{"formula": "FePd3Au", "sg": "No. 15", "xc": "DFT-PBEsol", "polycrystalline longitudinal elastic wave velocity vl [km s⁻¹]": 4.597, "polycrystalline transverse sound velocity [km s⁻¹]": 2.169, "θD^el [K]": 297.5}